Computed values

Q: What does hybrid DFT (HSE06) give for barium iridium oxide (Ba4Ir6O19) (I23)?
A: The calculated least direct gap is 0.95 eV.